Relaxed structures from a DFT study of a Ge vacancy near the interface of GeO2 on Ge(001)

They can include metastable forms and reference structures, such as a clean host or a free molecule. Learned potentials proposed many of the starting structures, and made any amorphous part.

A periodic cell (Ge123H6O63, charge +1, net moment 1 μB), relaxed in HSE06:
192
Lattice="11.3532 0 0 0 11.3532 0 0.4811 -0.3806 28.5721" pbc="T T T"
O 8.179 1.986 0.037
H 4.343 9.277 0.101
O 4.958 4.888 0.2
O 5.804 0.534 0.585
O 8.576 8.221 0.844
O 3.156 2.815 0.889
H 11.165 5.412 1.059
Ge 7.204 1.315 1.35
Ge 2.025 7.396 1.31
Ge 9.762 9.457 1.353
Ge 1.963 1.635 1.471
Ge 3.851 9.143 1.526
Ge 4.266 4.018 1.57
Ge 10.185 4.349 1.556
Ge 7.448 7.1 1.684
Ge 0.191 8.366 2.685
Ge 8.586 11.138 2.719
Ge 3.043 11.158 2.734
Ge 0.165 2.726 2.787
Ge 2.917 5.612 2.812
Ge 5.92 2.763 2.851
Ge 5.725 8.332 2.899
Ge 8.733 5.575 3.051
Ge 10.057 1.238 4.118
Ge 4.491 1.235 4.171
Ge 1.516 9.852 4.165
Ge 7.26 4.142 4.344
Ge 1.518 4.166 4.251
Ge 4.399 6.882 4.319
Ge 10.205 7.019 4.298
Ge 7.181 9.796 4.26
Ge 3.029 2.694 5.556
Ge 8.704 2.668 5.641
Ge 2.954 8.403 5.599
Ge 0.1 11.221 5.604
Ge 0.154 5.565 5.744
Ge 8.665 8.355 5.674
Ge 5.844 11.256 5.7
Ge 5.814 5.506 5.756
Ge 1.583 1.29 6.958
Ge 4.408 9.795 7.023
Ge 7.275 1.329 7.114
Ge 4.406 4.073 7.108
Ge 10.066 4.095 7.114
Ge 1.591 6.989 7.085
Ge 10.052 9.821 7.059
Ge 7.279 6.86 7.176
Ge 0.221 2.702 8.431
Ge 2.979 11.232 8.396
Ge 8.677 -0.107 8.503
Ge 2.997 5.549 8.479
Ge 5.859 8.406 8.455
Ge 11.472 8.383 8.452
Ge 5.882 2.764 8.583
Ge 8.602 5.322 8.747
Ge 4.386 1.291 9.838
Ge 10.116 1.351 9.843
Ge 4.447 6.982 9.837
Ge 1.565 9.828 9.805
Ge 1.577 4.137 9.898
Ge 10.062 6.951 9.885
Ge 7.243 9.832 9.904
Ge 8.65 3.031 10.997
Ge 0.191 -0.103 11.28
Ge 5.79 -0.084 11.272
Ge 3.017 2.714 11.291
Ge 5.86 5.553 11.253
Ge 11.527 5.596 11.289
Ge 8.678 8.407 11.298
Ge 3.025 8.462 11.27
Ge 7.217 1.536 12.431
Ge 1.61 7.037 12.629
Ge 1.627 1.265 12.702
Ge 4.439 4.147 12.698
Ge 10.079 4.202 12.677
Ge 7.251 6.972 12.687
Ge 10.134 9.834 12.67
Ge 4.395 9.868 12.745
Ge 8.643 0.07 13.797
Ge 11.551 2.706 14.033
Ge 5.871 2.741 14.112
Ge 2.987 5.642 14.069
Ge 8.687 5.626 14.141
Ge 0.243 8.412 14.116
Ge 5.775 8.389 14.118
Ge 2.994 -0.098 14.267
Ge 7.316 9.934 15.222
Ge 10.056 1.299 15.342
Ge 1.619 4.141 15.438
Ge 7.261 4.193 15.535
Ge 10.179 7.002 15.532
Ge 4.532 1.286 15.62
Ge 4.283 7.055 15.603
Ge 1.562 9.799 15.708
Ge 9.168 9.006 16.505
Ge 10.895 10.814 16.688
Ge 8.942 2.92 16.773
Ge 6.03 -0.212 16.867
Ge 3.324 3.05 16.883
Ge 11.353 5.3 16.858
Ge 5.642 5.476 16.855
O 10.105 4.129 17.27
Ge 2.948 8.428 17.276
O 4.474 4.279 17.451
H 6.94 0.631 17.759
O 6.388 6.43 18.147
O 8.411 8.855 18.105
H 0.625 5.655 18.186
O 10.839 0.177 18.315
O 8.461 2.181 18.305
O 2.536 2.479 18.353
Ge 4.718 9.738 18.376
O 2.095 7.448 18.547
O 3.997 11.089 19.248
O 10.679 7.525 19.263
O 6.769 3.919 19.555
Ge 9.198 8.42 19.599
O 5.525 8.732 19.588
O 1.107 9.734 19.637
Ge 6.368 7.212 19.712
Ge 8.261 3.022 19.817
Ge 0.95 8.004 19.768
Ge 11.094 10.8 19.873
Ge 2.63 2.96 20.031
O 9.669 3.973 20.156
O 3.882 4.148 20.235
O 1.144 3.751 20.437
O 7.975 7.475 20.377
O 9.717 9.865 20.438
Ge 5.525 4.409 20.699
Ge 4 0.232 20.91
O 5.649 6.136 20.894
O 11.537 0.699 20.957
O 2.898 1.567 21.034
O 8.042 1.919 21.145
O 5.615 0.714 21.337
Ge 10.987 3.872 21.291
O 1.201 7.584 21.438
O 3.538 10.231 21.889
Ge 6.587 1.926 22.113
O 10.917 5.396 22.084
O 5.894 3.532 22.161
Ge 11.281 1.07 22.642
O 10.722 2.713 22.555
O 5.688 8.397 22.592
Ge 0.419 6.725 22.761
Ge 4.441 9.498 23.182
O 10.133 -0.055 23.255
O 10.44 7.526 23.608
O 1.333 0.992 23.671
O 6.983 1.543 23.746
O 3.407 2.879 23.659
O 7.698 6.409 23.709
O 1.715 6.278 23.844
Ge 6.113 7.164 23.783
O 4.664 6.146 23.974
H 3.92 3.584 24.065
O 3.247 8.633 24.112
O 5.063 10.818 24.137
Ge 3.18 6.946 24.544
Ge 6.582 0.113 24.649
Ge 2.108 2.239 24.614
Ge 9.231 6.704 24.603
O 7.949 10.386 24.612
Ge 9.555 -0.282 24.893
O 0.965 3.513 24.922
O 10.029 5.236 25.127
O 6.038 8.213 25.188
O 10.456 9.786 25.632
H 9.546 0.997 25.706
O 2.795 1.508 26.042
Ge 11.215 4.295 26
O 8.727 7.608 26.024
O 6.424 0.654 26.303
O 3.048 6.703 26.272
Ge 7.096 7.993 26.538
O 1.686 10.197 26.514
O 10.35 3.01 26.826
Ge 11.523 9.455 26.939
O 0.457 7.744 26.997
Ge 2.66 0.148 27.101
O 0.829 5.106 27.22
O 6.411 6.586 27.3
Ge 1.725 6.611 27.434
O 6.89 9.43 27.507
O 4.199 10.768 27.487
Ge 5.938 10.916 27.56
O 8.056 4.272 27.746
Ge 9.346 3.193 28.255
O 1.795 0.65 28.533
Ge 6.928 5.402 28.474
O 10.824 9.914 28.481

A periodic cell (Ge123H6O63), relaxed in HSE06:
192
Lattice="11.3532 0 0 0 11.3532 0 0.4811 -0.3806 28.5721" pbc="T T T"
O 8.17 2.005 0.044
H 4.359 9.289 0.129
O 4.975 4.878 0.196
O 5.811 0.547 0.588
O 3.157 2.826 0.896
O 8.576 8.233 0.857
H 11.156 5.43 1.069
Ge 2.036 7.411 1.333
Ge 7.206 1.329 1.367
Ge 9.761 9.469 1.371
Ge 1.966 1.648 1.493
Ge 4.274 4.024 1.577
Ge 10.187 4.364 1.584
Ge 3.861 9.161 1.553
Ge 7.446 7.121 1.712
Ge 0.192 8.377 2.7
Ge 8.587 11.153 2.741
Ge 0.17 2.742 2.815
Ge 2.937 5.619 2.824
Ge 3.049 11.175 2.76
Ge 5.922 2.772 2.872
Ge 5.733 8.358 2.939
Ge 8.726 5.587 3.073
Ge 10.048 1.258 4.147
Ge 4.5 1.243 4.201
Ge 1.518 9.864 4.181
Ge 1.541 4.179 4.268
Ge 4.41 6.886 4.344
Ge 10.204 7.034 4.314
Ge 7.186 9.829 4.304
Ge 7.258 4.151 4.373
Ge 3.047 2.712 5.585
Ge 2.964 8.414 5.61
Ge 0.096 11.235 5.617
Ge 8.696 2.684 5.692
Ge 0.165 5.572 5.743
Ge 8.659 8.357 5.702
Ge 5.867 -0.045 5.76
Ge 5.806 5.498 5.799
Ge 1.589 1.295 6.963
Ge 4.419 9.805 7.032
Ge 10.068 4.141 7.132
Ge 1.586 7.009 7.082
Ge 10.041 9.843 7.07
Ge 7.231 1.426 7.219
Ge 4.435 4.034 7.174
Ge 7.296 6.843 7.21
Ge 0.223 2.715 8.421
Ge 2.985 11.239 8.404
Ge 8.655 -0.086 8.512
Ge 2.985 5.549 8.462
Ge 5.86 8.397 8.462
Ge 11.482 8.412 8.457
Ge 5.957 2.955 8.845
Ge 8.604 5.295 8.822
Ge 4.396 1.315 9.797
Ge 10.127 1.349 9.831
Ge 4.437 6.963 9.826
Ge 10.082 6.962 9.85
Ge 1.581 9.832 9.805
Ge 1.58 4.135 9.901
Ge 7.239 9.829 9.911
Ge 8.662 3.033 10.972
Ge 5.862 5.406 11.116
Ge 5.772 -0.08 11.253
Ge 11.539 -0.115 11.271
Ge 3.004 2.68 11.287
Ge 11.525 5.604 11.277
Ge 3.03 8.445 11.259
Ge 8.674 8.379 11.279
Ge 7.222 1.531 12.404
Ge 7.225 6.887 12.599
Ge 1.614 7.024 12.624
Ge 1.615 1.245 12.703
Ge 4.427 4.128 12.675
Ge 10.087 4.192 12.662
Ge 10.122 9.817 12.652
Ge 4.4 9.853 12.729
Ge 8.635 0.055 13.778
Ge 11.544 2.691 14.025
Ge 5.869 2.725 14.086
Ge 2.99 5.62 14.052
Ge 8.672 5.607 14.105
Ge 5.782 8.335 14.059
Ge 0.237 8.402 14.098
Ge 2.996 -0.121 14.253
Ge 7.313 9.89 15.179
Ge 10.044 1.283 15.331
Ge 1.62 4.124 15.428
Ge 7.258 4.175 15.517
Ge 10.166 6.983 15.501
Ge 4.535 1.27 15.599
Ge 4.287 7.036 15.583
Ge 1.556 9.782 15.695
Ge 9.162 8.985 16.483
Ge 10.889 10.796 16.672
Ge 8.938 2.908 16.76
Ge 11.344 5.286 16.829
Ge 5.641 5.458 16.837
Ge 6.032 11.107 16.826
Ge 3.33 3.035 16.867
O 10.105 4.112 17.269
Ge 2.948 8.409 17.257
O 4.478 4.262 17.451
H 6.96 0.581 17.716
O 6.397 6.403 18.137
O 8.412 8.838 18.091
H 0.609 5.665 18.154
O 10.836 0.158 18.306
O 8.463 2.171 18.302
O 2.547 2.459 18.344
Ge 4.72 9.72 18.351
O 2.103 7.436 18.549
O 4.009 11.073 19.236
O 10.682 7.511 19.265
O 6.759 3.898 19.55
Ge 9.197 8.407 19.585
O 5.526 8.715 19.571
O 1.109 9.723 19.643
Ge 6.37 7.196 19.693
Ge 8.258 3.012 19.807
Ge 0.955 7.992 19.762
Ge 11.091 10.786 19.863
Ge 2.629 2.943 20.016
O 9.654 3.977 20.164
O 3.869 4.141 20.245
O 1.133 3.72 20.418
O 7.975 7.462 20.366
O 9.713 9.851 20.429
Ge 5.518 4.4 20.691
Ge 4.006 0.217 20.894
O 5.648 6.126 20.882
O 11.533 0.682 20.953
O 2.904 1.552 21.024
O 8.042 1.913 21.141
O 5.619 0.703 21.336
Ge 10.985 3.861 21.282
O 1.204 7.574 21.435
O 3.547 10.221 21.882
Ge 6.586 1.92 22.107
O 10.935 5.379 22.087
O 5.889 3.524 22.155
O 10.72 2.702 22.547
Ge 11.282 1.06 22.636
O 5.695 8.39 22.596
Ge 0.426 6.717 22.759
Ge 4.448 9.495 23.18
O 10.134 -0.06 23.258
O 10.442 7.516 23.603
O 1.333 0.988 23.667
O 6.984 1.54 23.742
O 3.399 2.878 23.663
O 7.702 6.404 23.718
O 1.721 6.278 23.846
Ge 6.118 7.162 23.793
O 4.668 6.147 23.984
H 3.909 3.584 24.07
O 3.252 8.634 24.111
O 5.07 10.815 24.133
Ge 2.101 2.234 24.62
Ge 9.237 6.703 24.61
Ge 3.182 6.949 24.553
O 7.955 10.387 24.618
Ge 6.585 0.113 24.652
Ge 9.562 -0.283 24.899
O 0.952 3.503 24.929
O 10.037 5.238 25.135
O 6.045 8.214 25.195
O 10.467 9.786 25.634
H 9.555 0.997 25.71
O 2.79 1.506 26.046
Ge 11.22 4.298 26.018
O 8.733 7.617 26.023
O 6.425 0.658 26.302
O 3.052 6.714 26.279
Ge 7.102 7.996 26.548
O 1.686 10.204 26.528
O 10.353 3.019 26.846
O 0.464 7.747 27.001
Ge 11.524 9.457 26.954
Ge 2.662 0.153 27.119
O 0.848 5.112 27.221
O 6.422 6.59 27.308
Ge 1.737 6.621 27.456
O 6.9 9.44 27.505
O 4.205 10.771 27.482
Ge 5.944 10.925 27.568
O 8.079 4.302 27.761
Ge 9.353 3.209 28.282
Ge 6.936 5.415 28.498
O 10.814 9.92 28.485
O 1.803 0.656 28.55

A periodic cell (Ge123H6O63, net moment 2 μB), relaxed in HSE06:
192
Lattice="11.3532 0 0 0 11.3532 0 0.4811 -0.3806 28.5721" pbc="T T T"
O 8.157 2.024 0.012
H 4.34 9.305 0.094
O 4.994 4.868 0.176
O 5.808 0.555 0.579
O 8.583 8.237 0.836
O 3.166 2.829 0.875
H 11.167 5.429 1.049
Ge 7.206 1.348 1.343
Ge 2.032 7.424 1.31
Ge 9.766 9.475 1.35
Ge 1.974 1.653 1.473
Ge 3.861 9.168 1.524
Ge 4.278 4.03 1.559
Ge 10.195 4.365 1.562
Ge 7.457 7.12 1.69
Ge 0.196 8.387 2.683
Ge 3.049 11.177 2.739
Ge 8.597 11.175 2.695
Ge 0.183 2.746 2.79
Ge 2.932 5.631 2.791
Ge 5.919 2.779 2.858
Ge 5.734 8.358 2.896
Ge 8.742 5.592 3.054
Ge 10.07 1.256 4.112
Ge 4.491 1.251 4.185
Ge 1.545 4.19 4.242
Ge 7.188 9.849 4.23
Ge 1.521 9.87 4.171
Ge 7.263 4.159 4.346
Ge 4.398 6.902 4.306
Ge 10.218 7.041 4.295
Ge 3.038 2.718 5.57
Ge 8.717 2.679 5.631
Ge 2.96 8.418 5.603
Ge 8.675 8.421 5.623
Ge 0.11 11.244 5.611
Ge 5.814 5.538 5.742
Ge 0.181 5.581 5.73
Ge 5.852 11.271 5.705
Ge 1.577 1.318 6.979
Ge 4.407 9.811 7.035
Ge 7.284 1.343 7.11
Ge 4.432 4.086 7.115
Ge 10.075 4.13 7.082
Ge 1.607 7 7.095
Ge 7.292 6.952 7.085
Ge 10.065 9.838 7.062
Ge 2.995 -0.089 8.409
Ge 0.188 2.725 8.443
Ge 5.855 8.4 8.45
Ge 8.674 -0.1 8.506
Ge 3.018 5.552 8.492
Ge 11.475 8.386 8.464
Ge 5.972 2.839 8.602
Ge 8.539 5.389 8.587
Ge 4.43 1.333 9.826
Ge 10.028 6.928 9.843
Ge 1.582 9.831 9.809
Ge 10.06 1.391 9.869
Ge 1.579 4.135 9.9
Ge 4.525 6.911 9.871
Ge 7.24 9.825 9.903
Ge 8.532 2.992 11.108
Ge 6.016 5.371 11.19
Ge 5.776 -0.101 11.273
Ge 11.528 -0.102 11.272
Ge 3.031 2.714 11.296
Ge 11.485 5.57 11.27
Ge 3.042 8.416 11.256
Ge 8.663 8.376 11.29
Ge 7.201 1.456 12.508
Ge 1.593 7.005 12.609
Ge 1.626 1.256 12.693
Ge 4.462 4.153 12.694
Ge 10.057 4.169 12.69
Ge 7.225 6.929 12.675
Ge 4.385 9.84 12.743
Ge 10.127 9.809 12.656
Ge 8.639 0.004 13.837
Ge 11.553 2.686 14.036
Ge 5.845 2.712 14.132
Ge 2.981 5.614 14.053
Ge 8.682 5.618 14.143
Ge 0.239 8.388 14.104
Ge 5.774 8.356 14.109
Ge 2.987 -0.118 14.261
Ge 7.307 9.879 15.25
Ge 10.058 1.271 15.346
Ge 1.62 4.122 15.438
Ge 7.257 4.173 15.534
Ge 10.181 6.98 15.534
Ge 4.515 1.26 15.635
Ge 4.271 7.03 15.595
Ge 1.553 9.777 15.702
Ge 9.165 8.97 16.521
Ge 10.889 10.787 16.694
Ge 8.944 2.904 16.767
Ge 3.32 3.034 16.887
Ge 11.356 5.277 16.855
Ge 5.635 5.456 16.852
Ge 6.026 11.12 16.872
O 10.11 4.105 17.283
Ge 2.946 8.403 17.267
O 4.477 4.254 17.467
H 6.93 0.611 17.771
O 8.418 8.832 18.132
H 0.62 5.641 18.185
O 6.38 6.415 18.151
O 10.83 0.148 18.328
O 8.465 2.17 18.309
O 2.521 2.476 18.363
Ge 4.707 9.721 18.371
O 2.096 7.433 18.558
O 3.982 11.071 19.25
O 10.68 7.5 19.301
O 6.759 3.905 19.555
Ge 9.199 8.4 19.624
O 5.517 8.722 19.594
Ge 6.364 7.204 19.71
O 1.107 9.719 19.663
Ge 8.257 3.016 19.811
Ge 0.957 7.987 19.777
Ge 11.09 10.781 19.885
Ge 2.621 2.955 20.035
O 9.652 3.982 20.172
O 3.869 4.147 20.252
O 7.966 7.46 20.395
O 1.136 3.743 20.455
O 9.72 9.844 20.465
Ge 5.517 4.405 20.697
Ge 3.993 0.224 20.904
O 5.645 6.13 20.897
O 11.536 0.688 20.961
O 2.898 1.563 21.039
O 8.038 1.912 21.14
O 5.611 0.704 21.337
Ge 10.976 3.872 21.298
O 1.22 7.564 21.448
O 3.533 10.231 21.897
Ge 6.582 1.921 22.105
O 10.917 5.389 22.105
O 5.888 3.526 22.158
Ge 11.28 1.069 22.642
O 10.708 2.708 22.557
O 5.69 8.4 22.593
Ge 0.427 6.72 22.769
Ge 4.442 9.499 23.185
O 10.132 -0.054 23.258
O 10.447 7.53 23.608
O 1.331 1 23.674
O 6.983 1.542 23.739
O 3.409 2.882 23.65
O 7.705 6.414 23.711
Ge 6.119 7.168 23.783
O 1.72 6.275 23.858
O 4.673 6.147 23.976
H 3.926 3.585 24.054
O 3.251 8.631 24.116
O 5.063 10.818 24.141
Ge 6.582 0.117 24.649
Ge 2.11 2.249 24.611
Ge 9.238 6.712 24.605
Ge 3.188 6.945 24.551
O 7.949 10.389 24.612
Ge 9.555 -0.278 24.896
O 0.97 3.527 24.914
O 10.037 5.246 25.127
O 6.044 8.218 25.187
O 10.458 9.788 25.627
H 9.544 1 25.709
O 2.8 1.528 26.04
Ge 11.227 4.308 26.002
O 8.731 7.62 26.022
O 6.428 0.669 26.297
O 3.067 6.704 26.278
Ge 7.1 8.005 26.541
O 1.685 10.227 26.496
O 10.367 3.021 26.825
Ge 11.533 9.465 26.931
O 0.481 7.757 26.966
Ge 2.664 0.166 27.1
O 0.844 5.121 27.215
O 6.415 6.603 27.306
Ge 1.74 6.627 27.442
O 6.899 9.45 27.497
O 4.204 10.78 27.467
Ge 5.942 10.933 27.559
O 8.098 4.325 27.728
Ge 9.36 3.219 28.254
O 1.804 0.661 28.534
Ge 6.946 5.418 28.478
O 10.836 9.921 28.47

A periodic cell (Ge123H6O63, charge -1, net moment 1 μB), relaxed in HSE06:
192
Lattice="11.3532 0 0 0 11.3532 0 0.4811 -0.3806 28.5721" pbc="T T T"
O 8.16 2 0.023
H 4.34 9.286 0.11
O 4.986 4.853 0.176
O 5.807 0.544 0.581
O 8.579 8.219 0.838
O 3.162 2.813 0.878
H 11.149 5.416 1.049
Ge 2.035 7.406 1.334
Ge 7.208 1.326 1.361
Ge 9.761 9.457 1.364
Ge 1.971 1.639 1.489
Ge 3.862 9.154 1.542
Ge 4.279 4.011 1.566
Ge 10.187 4.351 1.58
Ge 7.454 7.104 1.703
Ge 0.19 8.368 2.698
Ge 8.591 11.146 2.724
Ge 0.175 2.731 2.806
Ge 2.938 5.606 2.81
Ge 3.05 11.164 2.754
Ge 5.922 2.764 2.87
Ge 5.736 8.339 2.916
Ge 8.732 5.575 3.072
Ge 10.053 1.247 4.134
Ge 4.497 1.231 4.198
Ge 1.52 9.854 4.18
Ge 1.545 4.17 4.259
Ge 4.407 6.878 4.329
Ge 10.211 7.021 4.315
Ge 7.187 9.811 4.272
Ge 7.261 4.14 4.372
Ge 3.051 2.711 5.582
Ge 2.964 8.4 5.611
Ge 0.1 11.229 5.614
Ge 8.702 2.66 5.676
Ge 0.174 5.556 5.743
Ge 8.658 8.357 5.681
Ge 5.87 11.268 5.728
Ge 5.803 5.498 5.788
Ge 1.589 1.293 6.965
Ge 4.415 9.795 7.034
Ge 10.057 4.141 7.117
Ge 1.599 6.99 7.094
Ge 10.053 9.825 7.066
Ge 7.215 1.384 7.17
Ge 4.454 4.014 7.169
Ge 7.298 6.856 7.184
Ge 2.997 -0.103 8.412
Ge 0.211 2.72 8.415
Ge 8.653 -0.093 8.487
Ge 3.017 5.537 8.474
Ge 5.858 8.384 8.464
Ge 11.477 8.389 8.467
Ge 6.07 2.968 8.787
Ge 8.522 5.241 8.783
Ge 4.438 1.357 9.754
Ge 10.09 1.374 9.826
Ge 10.031 6.926 9.815
Ge 1.576 9.835 9.8
Ge 1.576 4.137 9.896
Ge 4.476 6.935 9.867
Ge 7.239 9.831 9.903
Ge 8.609 3.048 10.999
Ge 5.763 -0.07 11.236
Ge 5.944 5.405 11.179
Ge 11.526 -0.094 11.257
Ge 3.033 2.701 11.267
Ge 11.502 5.605 11.259
Ge 3.029 8.444 11.253
Ge 8.667 8.375 11.275
Ge 7.205 1.524 12.421
Ge 1.596 7.027 12.613
Ge 10.111 9.829 12.639
Ge 1.621 1.272 12.678
Ge 4.425 4.168 12.684
Ge 10.071 4.198 12.665
Ge 7.205 6.94 12.65
Ge 4.391 9.867 12.725
Ge 8.627 0.06 13.786
Ge 11.55 2.709 14.017
Ge 5.848 2.736 14.088
Ge 2.97 5.629 14.056
Ge 8.669 5.629 14.114
Ge 5.775 8.382 14.091
Ge 11.578 8.412 14.089
Ge 2.985 -0.102 14.24
Ge 7.302 9.927 15.212
Ge 10.05 1.298 15.322
Ge 1.603 4.142 15.44
Ge 7.248 4.185 15.512
Ge 10.159 7 15.51
Ge 4.514 1.288 15.603
Ge 4.273 7.051 15.583
Ge 1.547 9.796 15.684
Ge 9.154 9.001 16.489
Ge 10.884 10.81 16.668
Ge 6.016 -0.207 16.849
Ge 8.934 2.921 16.751
Ge 11.33 5.3 16.839
Ge 5.631 5.47 16.834
Ge 3.317 3.055 16.871
Ge 2.935 8.418 17.247
O 10.081 4.135 17.286
O 4.468 4.278 17.465
H 6.909 0.63 17.765
O 6.399 6.402 18.145
O 8.406 8.858 18.105
H 0.591 5.674 18.17
O 10.839 0.169 18.309
O 8.468 2.175 18.298
Ge 4.702 9.732 18.344
O 2.538 2.477 18.357
O 2.093 7.454 18.556
O 3.986 11.076 19.246
O 10.671 7.528 19.29
O 6.755 3.895 19.551
Ge 9.188 8.428 19.596
O 5.505 8.721 19.569
Ge 6.362 7.211 19.689
O 1.104 9.737 19.676
Ge 8.257 3.012 19.801
Ge 0.95 8.005 19.768
Ge 11.084 10.802 19.866
Ge 2.627 2.955 20.026
O 9.649 3.981 20.175
O 3.866 4.152 20.264
O 7.962 7.487 20.377
O 9.704 9.874 20.44
O 1.137 3.735 20.452
Ge 5.52 4.409 20.69
Ge 3.997 0.223 20.899
O 5.654 6.134 20.886
O 11.524 0.705 20.953
O 2.904 1.565 21.037
O 8.039 1.911 21.135
O 5.612 0.704 21.342
Ge 10.977 3.868 21.293
O 1.208 7.572 21.439
O 3.538 10.231 21.896
Ge 6.584 1.924 22.102
O 10.92 5.386 22.099
O 5.894 3.53 22.154
Ge 11.282 1.071 22.638
O 10.709 2.71 22.56
O 5.694 8.397 22.596
Ge 0.426 6.72 22.761
Ge 4.445 9.497 23.183
O 10.143 -0.057 23.261
O 10.446 7.523 23.609
O 1.338 0.999 23.663
O 6.982 1.543 23.738
O 3.407 2.887 23.666
O 7.706 6.408 23.71
O 1.724 6.275 23.843
Ge 6.121 7.165 23.786
O 4.672 6.146 23.973
H 3.916 3.593 24.073
O 3.254 8.63 24.115
O 5.07 10.815 24.139
Ge 6.587 0.115 24.649
Ge 2.106 2.242 24.619
Ge 9.239 6.703 24.608
Ge 3.186 6.943 24.552
O 7.955 10.389 24.601
Ge 9.561 -0.285 24.898
O 0.957 3.511 24.921
O 10.037 5.236 25.127
O 6.048 8.209 25.192
O 10.46 9.781 25.631
H 9.549 0.994 25.711
O 2.795 1.514 26.043
Ge 11.22 4.297 26.015
O 8.732 7.613 26.021
O 6.435 0.656 26.3
O 3.063 6.694 26.274
O 1.68 10.22 26.5
Ge 7.1 7.987 26.55
O 10.358 3.012 26.835
Ge 11.532 9.452 26.94
O 0.487 7.745 26.956
Ge 2.664 0.154 27.11
O 0.847 5.113 27.215
O 6.423 6.58 27.305
Ge 1.745 6.618 27.456
O 6.905 9.439 27.495
O 4.208 10.764 27.451
Ge 5.945 10.921 27.564
O 8.087 4.298 27.732
Ge 9.353 3.202 28.273
O 1.807 0.646 28.542
Ge 6.944 5.398 28.491
O 10.829 9.901 28.475
